At the HSE06 level, tetragonal N3Sc2Y (I4/mmm) shows a computed band gap of 0.94 eV.
At the rev-vdW-DF2 level, monoclinic MoNbS6W (Cm) (remark: doubtful: it includes the strain energy of another functional's geometry) shows a formation energy of -1.05 eV/atom.
According to HSE06@PBE, a free-standing 2D crystal of monoclinic In4S2SeTe (Pm) (1L nanosheet) has a computed band gap of 2.05 eV.
According to PBEsol, InAlO3 (P63/mmc) has a volume of 10.9 Å³/atom.
At the rev-vdW-DF2 level, a free-standing 2D crystal of orthorhombic diindium pentatelluride (Cmc21) (layer count 2) shows a computed band gap of 0.86 eV.
At the MEAM (force field) level, trigonal Co2Fe3Ni (P-3m1) shows a bulk modulus of 202 GPa.
At the PBE level, the orthorhombic CoNiSi2(110) surface (Pmm2) (4.4 Å thin film) shows a work function of 4.91 eV.
At the BLYP+D3 level, the tetragonal Al4GaP5(100) surface (I-4m2) (5.8 Å thin film) shows an ionization potential of 5.13 eV.
According to PBEsol, a neutral Hg interstitial in CdHgS2 (Cm) (under -2.4% of biaxial strain in the (10-10) plane, 32-atom cell) has a computed widest gap near the Fermi level of 0.595 eV and a computed gap between filled and empty levels of 0.595 eV.
According to PBE+D3, antimony-site sulfur (site 2 of 2) in trigonal As2Ga3Sb (P3m1) (1/6 substitution) (remark: doubtful: it includes the strain energy of another functional's geometry) has a substitution energy of -0.78 eV.
According to PBE0@PBE, the orthorhombic ditantalum pentoxide(010) surface (Cmmm) (6.5 Å thin film) has an ionization potential of 7.21 eV.
According to r2SCAN, the hexagonal cadmium monosulfide(10-10) surface (14.6 Å thin film) has an ionization potential of 6.20 eV. Experimentally, CdS (P63mc) has an ionisation energy of 7.21 eV.
At the MACE-MPA-0 (machine-learned potential) level, monoclinic Al4As2PSb (Cm) shows a formation energy of -0.41 eV/atom.
According to MS2, NiCuAl (P3m1) has a density of states within about 0.4 eV of the Fermi level of 0.587 states/eV per atom.
At the PBE+D3(BJ) level, a sheet of delta-GaSe (P63mc) (2 layers) shows a mean distance to the nearest neighbour of 2.468 Å, a height between the outermost atoms of 12.79 Å and a mean spacing of the layers of 7.964 Å.
At the HSE06@PBE level, the (010) surface of BiSeCl (Pnma) (6.2 Å film) shows an electron affinity of 4.07 eV.
According to LDA, In substituting for Hf in HfZr2TiO8 (I-4) (1 in 4) has a computed widest gap near the Fermi level of 3.489 eV and a computed gap between filled and empty levels of 0.000 eV.
According to revTPSS, a sheet of BN (P-6m2) (2 layers) (remark: doubtful) has an ionization potential of 5.85 eV.
At the HSEsol level, the hexagonal AlO6ScY2(11-20) surface (P-6m2) (7.1 Å thin film) shows a computed smallest direct gap of 4.615 eV.
According to LDA, the (100) surface of GaAl (Aem2) (13.7 Å film) has a surface energy of 0.93 J/m2.
According to PBEsol, the (001) surface of Sr2AuC (Cmcm) (7.5 Å film) has a density of states within about 0.2 eV of the Fermi level of 1.273 states/eV per atom.
At the PBE level, the cubic copper(110) surface (Fm-3m) (5.1 Å thin film) shows a surface energy of 1.95 J/m2. Experiment gives Cu (Fm-3m) a mean surface energy of 1.7 J/m² (solid-vapor).
According to PBE, the (11-20) surface of In3P2As (P3m1) (6.4 Å film) has a surface energy of 0.57 J/m2.
According to PBEsol, cubic Cl3ILi4 (Pm-3m) has a formation energy of -1.69 eV/atom.